TiN in Fm-3m, Al migration by the vacancy mechanism, on Ti's site, paired with a vacancy of Ti by PBEsol on r²SCAN geometries (remark: the same calculation in r2SCAN missed its lab check) → extrinsic diffusion activation energy (fixed vacancy concentration) 3.82 eV
bare Mo(110), ordered monolayer of the carboxylic acid C11H5F17O2 (R-COOH → RCOO* + ½ H2, R = 1H,1H,2H,2H-perfluorodecyl), 2.38 molecules per nm², 1 per cell by r²SCAN+rVV10 on rev-vdW-DF2 geometries (remark: this kind of calculation missed its lab check; such changes were mostly too negative; a carboxylate has bent over, and binds through its carbon too) → coating-induced work function change 0.48 eV
gaseous GeMe3(OMe)⁺, doublet, cation of: methoxytrimethylgermane by ωB97X-D3(BJ) → ZPE correction 4.082 eV
In-Ga-Zn oxide (amorphous, 3:1:2 metal atomic ratio), O atom (bonded to 2 In, 1 Ga and 1 Zn; 2.86 Å from the defect) at an O vacancy holding two H (charge 0; as two H on metals; the missing O was bonded to 2 In and 1 Ga; nearest metals In at 1.8 Å, Ga at 2.1 Å, In at 2.4 Å, Ga at 3.1 Å and Zn at 3.4 Å) by r2SCAN meta-GGA (remark: not checked against measurements; a learned potential made the glass; includes a lasting rearrangement of the glass; with the core hole its sign may differ) → initial-state ΔBE(O 1s) vs. the O mean in the defect-free film -0.25 eV, O 1s binding energy shift in the initial-state approximation, relative to the same atom without the defect 0.03 eV
rutile SnO2 in P42/mnm, interstitial Ti by DD-RSH-CAM (remark: this charge state isn't settled) → minimum Ti–O interatomic distance in charge state +4 1.86 Å, minimum Ti–O interatomic distance in charge state +3 1.89 Å
fluorinated anatase TiO₂(101) carrying 10.3 F/nm², reaction Ti(acac)3* + F* + Sn(acac)2(g) → Ti(acac)4* + SnF(acac)(g) at a top Ti atom (originally bonded to 4 O and 2 F), simulation cell with a 1.16 nm² cross-section parallel to the surface by rev-vdW-DF2//r²SCAN+rVV10 (remark: not checked against measurements; a state may be metastable; crowded by its periodic images) → energy change on ligand uptake 0.42 eV
(111) surface of copper, initially bare, with 9.1 fluorine atoms added per square nanometer, recoil ejection of CuF from the surface, kick along the outward normal to the group CuF as a whole with ligands that it shared with its neighbours, which has 9 Cu-Cu, 1 Cu-F and 2 F-Cu bonds to the surface and whose Cu lies 1.33 Å below the highest atom, 0.66 nm² cell at 0 K, one trajectory after a recoil of 6.213 eV by r²SCAN molecular dynamics (remark: may be off, as the trajectory didn't conserve energy well) → magnetisation integrated within the CuF group's atomic spheres at t = 14.7 fs 0.00 μB, magnetisation integrated within the CuF group's atomic spheres at t = 29.21 fs 0.00 μB, magnetisation integrated within the CuF group's atomic spheres at t = 46.89 fs 0.00 μB, magnetisation integrated within the CuF group's atomic spheres at t = 64.09 fs 0.00 μB, magnetisation integrated within the CuF group's atomic spheres at t = 85.97 fs 0.00 μB, magnetisation integrated within the CuF group's atomic spheres at t = 112.09 fs 0.00 μB
amorphous In-Zn mixed oxide with a molar In-to-Zn ratio of 2:1, O atom (bonded to 4 In; 4.00 Å from the defect) at an O vacancy holding two H (charge 0; as two H on metals; the missing O was bonded to 4 In; nearest metals In at 2.1 Å, In at 2.2 Å, In at 2.7 Å, In at 3.0 Å and In at 3.5 Å) by r2SCAN meta-GGA (remark: not checked against measurements; a learned potential made the glass; the structure isn't a minimum in HSE06; with the core hole its sign may differ) → initial-state ΔBE(O 1s) vs. the O mean in the defect-free film 0.28 eV, O 1s binding energy shift in the initial-state approximation, relative to the same atom without the defect -0.10 eV
reaction WCl₄Br⁺(g) → WCl₃Br(g) + Cl⁺(g) by ωB97M-V//ωB97X-D3(BJ) (remark: not checked against measurements) → D(0 K) 6.86 eV
TiF₄ on an unpassivated Ge(100) wafer surface, p(2×2) with buckled dimers, molecular adsorbate, areal density 0.78 nm⁻² by rev-vdW-DF2//r²SCAN+rVV10 (remark: the same calculation in r2SCAN+rVV10 missed its lab check) → adsorption energy, negative when adsorption is favourable -0.35 eV
isolated neutral Ti–Cs atom pair, ΔE = E_pair − ΣE_atom, lowest electronic state identified by scalar-relativistic MP2 (remark: not checked against measurements; less sure, as one determinant describes the pair poorly) → interaction potential at an internuclear distance of 2.4 Å 1.349 eV, interaction potential at an internuclear distance of 2.6 Å 0.850 eV
SnO2 (P42/mnm) with Ge on 3.12% of the Sn sites (8.6×10²⁰ cm⁻³), periodic array of neutral dopants, at the undoped r2SCAN lattice, no spin-orbit coupling by TASK on r²SCAN geometries (remark: not checked against measurements) → number of free carriers per dopant atom in the host bands 0.00
isolated neutral N–Cd atom pair, ΔE = E_pair − ΣE_atom, lowest electronic state identified by scalar-relativistic Hartree-Fock (remark: not checked against measurements) → interaction potential at an internuclear distance of 0.45 Å 946.9 eV, interaction potential at an internuclear distance of 0.5 Å 702.7 eV, interaction potential at an internuclear distance of 0.6 Å 388.9 eV, interaction potential at an internuclear distance of 0.7 Å 222.7 eV, interaction potential at an internuclear distance of 0.8 Å 134.1 eV, interaction potential at an internuclear distance of 0.9 Å 84.25 eV
amorphous In2O3, O atom (neighbours In at 2.11 Å (which has 6 O), In at 2.11 Å (6 O), In at 2.16 Å (6 O), In at 2.35 Å (6 O)), defect-free, quenched sample 4, 1 eV broadening, energy scale calibrated to ZnO's measured peak by LAK with a full core hole on r²SCAN geometries (remark: not checked against measurements; a learned potential made the glass) → cross section at the 1st of 2 maxima in the O K-edge NEXAFS spectrum 1.04 Mb, O K-edge XAS peak cross-section (peak 2 of 2) 0.90 Mb
the aqueous equilibrium [Si(OH)4] + C6H6O3 ⇌ [Si(C6H5O3)(OH)3] + H2O, ligand, in any protonation state: maltolate by ωB97M-V/SMD//B3LYP-D4 with no outer waters (remark: not checked against measurements, and ωB97M-V/SMD's mean absolute error on binding constants is 8.1 log units) → log10(Keq) at T = 25 °C -1.8, standard Gibbs energy of reaction (ΔrG°) at 25 °C 10.2 kJ mol⁻¹
Si₂N₂O on a Si(001) substrate, Si dangling bond (backed by three Si, a centre of the Pb family) with added H near the interface, z = 0.9 Å into Si, with z = 0 at interface 1 by r2SCAN meta-GGA (remark: one site in one model; a lower structure may be missing; the same calculation in HSE06 missed its lab check) → ΔE_rxn for passivation (ref. molecular H₂, EF at Si midgap, neg. = exothermic) -0.91 eV
V₃B₂ in P4/mbm by HSE06 hybrid DFT (remark: not checked against measurements; this method has a lower state, which isn't used) → specific Sharvin conductance, (001) plane 0.652 ×10¹⁵ S/m², specific Sharvin conductance, (100) plane 0.436 ×10¹⁵ S/m², specific Sharvin conductance, (110) plane 0.426 ×10¹⁵ S/m², specific Sharvin conductance, (101) plane 0.590 ×10¹⁵ S/m², specific Sharvin conductance, (111) plane 0.549 ×10¹⁵ S/m², direction-averaged specific Sharvin conductance 0.491 ×10¹⁵ S/m²
displacement of 4 H₂O from [Hg(H₂O)₆]²⁺(aq) by C₃H₃N₂⁻(aq) to form [Hg(C₃H₄N₂)(OH)(H₂O)]⁺(aq), ligand, in any protonation state: pyrazole by PBE0-D3(BJ)/SMD//B3LYP-D4 with no outer waters (remark: the same calculation in ωB97M-V/SMD missed its lab check; the method's mean absolute error on like measurements is 8.8 log units) → log10 K_assoc at T = 25 °C 31.8
amorphous In-Ga mixed oxide with a molar In-to-Ga ratio of 3:1, O atom (bonded to 3 In and 1 Ga; 3.98 Å from the defect) at interstitial H (charge -1; as a hydroxyl; nearest metals In at 2.6 Å, In at 2.6 Å, In at 2.7 Å, Ga at 2.8 Å and Ga at 2.9 Å) by r2SCAN meta-GGA (remark: not checked against measurements; a learned potential made the glass; it may ionize in a larger cell; metals trap two of the electrons, and in HSE06 such forms are almost never as stable as charge +1; without the cell's charged background, about 0.2 eV higher per unit of positive charge; with the core hole its sign may differ) → initial-state ΔBE(O 1s) vs. the O mean in the defect-free film 0.17 eV, O 1s binding energy shift in the initial-state approximation, relative to the same atom without the defect 0.07 eV
platinum dialuminide in Fm-3m, C interstitial migration, C surrounded by 2 Al and 2 Pt at the rate-determining saddle point for three-dimensional diffusion by r2SCAN meta-GGA (remark: rough, from a coarse k-mesh) → relaxation volume 8.6 Å3
4H-carborundum, Mg_{Si}-Mg_{Si} associate, 4H polytype, charge -1, C1 but nearly Cs symmetry, local vibrational mode: the 2nd highest of 3, mostly of atoms other than the defect's Mg, in a phonon gap by HSE06 at r²SCAN's lattice (remark: its lab check passed, but had no case like this; the ground state's spin is unsure) → harmonic frequency 702 cm-1
calcium difluoride in Fm-3m, fluorite, sheared on the (111) plane in the [11-2] direction, all other stresses relaxed to zero by r2SCAN meta-GGA (remark: past the first instability in r2SCAN) → stored elastic energy under 17.5% shear deformation 61.1 meV per atom, stored elastic energy under 21% shear deformation 85.8 meV per atom, stored elastic energy under 24.5% shear deformation 111.4 meV per atom, stored elastic energy under 25.4% shear deformation 117.9 meV per atom, stored elastic energy under 26.2% shear deformation 123.4 meV per atom, stored elastic energy under 27.1% shear deformation 129.4 meV per atom
a free-standing (110) film of 6 cation layers cut from tetragonal (P42/nmc) HfO2, indexed on a 3.6 × 3.6 × 5.2 Å cell, with 1 × (O replaced by 2 Cl) on each face per 26 Å² cell by LDA on r²SCAN+rVV10 geometries (remark: not checked against measurements; the film left that phase as it relaxed, and what it became depends on the search) → excess energy normalised to surface area, averaged over both sides, taking the crystal and free HCl and H₂O at 0 K as zero 0.766 J/m^2, relative energy ΔE with the bulk m-phase (P21/c) and isolated HCl and H₂O at 0 K as reference states 321.7 meV per cation, vacuum-level difference ΔE_vac between the two sides (absolute value) 0.00 eV
H-transfer step from adsorbed CH₃CHC(O)CHCHCHC to the Ir(111) surface, CH₃CHC(O)CHCHCHC* → CH₃CHC(O)CCHCHC* + H* by optB88-vdW//rev-vdW-DF2 (remark: not checked against measurements) → ΔE_rxn (species adsorbed separately) 0.19 eV
β-gallium sesquioxide in C2/m, Cᵢ, charge +2, C1 symmetry, local vibrational mode: the 3rd highest of 3 by PBEsol at r²SCAN's lattice (remark: its lab check passed, but had no case like this; may lie within the host's longitudinal optical band) → harmonic frequency 805 cm-1
second intermediate in the aqueous cleavage of the Sc-N bond of Sc(OH)2(H2O)-NHSc(OH)2(H2O) (a cluster model of ScN) by H2O2 (keeping its O-O bond), 3 further explicit waters, etchant at 1 mol/L, a path on which the metal first binds the new group; at this point: with the bond whole and a new group other than water on the metal by ωB97M-V/SMD//B3LYP-D4 → Sc(central)–N(leaving) Wiberg index 0.45, q_IAO(central Sc) 1.36 e, IAO charge q(N) of the leaving atom -1.01 e
hole-induced peroxide defect (self-trapped holes, net charge +2) in underdense amorphous InGaZnO₄ (5.24 g/cm³), Fermi level at the conduction band minimum, against the perfect film by HSE06 hybrid DFT (remark: a learned potential made the glass; not checked against measurements, and a related check on crystals missed) → standard deviation over sites at the top of the valence band of the formation energy (charge +2) 0.42 eV
glassy Si₂N₂O, reaction Si-O + HF → Si-F + H-O of one molecule with one Si-O bond, at the bond with the lowest TS energy found by PBE0-D3(BJ) on r²SCAN+rVV10 geometries (remark: barely checked against measurements; a learned potential made the glass; probably about 0.2 eV too low, to judge by coupled cluster on molecules; the molecule may have easier ways to react; the attacked bond doesn't fully break) → barrier height from the molecule's lowest-energy configuration adjacent to the bond 0.64 eV
dried a-SiO₂ with strained, exposed Si sites and 1.4 free OH/nm², RuO4 adsorbed, cell footprint 1.45 nm² by r²SCAN+rVV10 (remark: one patch of a glass that a learned potential made; the slab has a lower form) → adsorption-induced dipole moment per cell, positive if its positive end points away from the surface 0.26 e Å, ZPVE contribution to the adsorption energy 0.03 eV, ΔS_ads (harmonic, 250 °C, 1 bar) -167 J/(mol K)
In-Ga-Zn oxide (amorphous, 5:1:6 metal atomic ratio), Zn atom (bonded to 4 O; 3.73 Å from the defect) at an O vacancy holding two H (charge 0; as two H on metals; the missing O was bonded to 3 In; nearest metals In at 2.0 Å, In at 2.4 Å, In at 2.5 Å, In at 2.6 Å and In at 3.1 Å) by HSE06 on r²SCAN geometries (remark: such values missed their lab check; a learned potential made the glass; includes a lasting rearrangement of the glass) → ⁶⁷Zn C_Q 16.5 MHz
tetragonal BaTiO3 in P4mm, C on O's site, on the 2c site with 2 Ti neighbours at a mean 1.99 Å by HSE06 hybrid DFT (remark: the perfect host is probably unstable at 0 K; the host's gap is unsure) → transition level ε(-2/+4) measured from the VBM 2.57 eV, transition level ε(-2/+4) measured down from the CBM 0.80 eV
short-circuited metal-ferroelectric-metal capacitor of P4mm PbTiO₃(001) with RuO₂-terminated SrRuO₃(001) as the metal, 13 cation planes thick, ending in PbO, cubic perovskite SrRuO3 strained to fit the film, abrupt single-domain model, planes counted from the interface that the polarization points away from by r²SCAN+rVV10 (remark: not checked against measurements) → PDOS of cation plane 13 at the Fermi level 0.10 per eV per cation